{"compound": "hydroxylated m-HfO2(-111) surface (OH coverage: 2.3 nm⁻² terminal, 2.3 nm⁻² bridging)", "system": "band of the C-C stretch of CH3 bonded to C (mixed with the rock of CH3 bonded to C; the higher in wavenumber of 2 such; one mode per cell) at the reacting site after the step O-H* + Ru(EtCp)(dmpd) → O-Ru(EtCp)* + Hdmpd (dmpd = 2,4-dimethylpentadienyl), cell area 1.3 nm²", "method": "rev-vdW-DF2", "remark": "not checked against measurements; the product may have lower forms", "out-of-plane IR intensity per cell [km/mol]": 1.2}
{"compound": "RuSi (ruthenium monosilicide)", "space_group": "Pm-3m", "system": "rhenium impurity atoms dissolved, chemical-potential range limited by precipitation of the pure elements or by vacancies forming spontaneously, without other compounds as competing phases", "method": "r2SCAN meta-GGA", "remark": "this method missed its lab check", "Q (V_Ru mechanism, equilibrium, Ru-rich, from the most stable site) [eV]": 5.65, "equilibrium activation energy for diffusion by the Ru vacancy mechanism, relative to its most stable site (Si-rich limit) [eV]": 5.38}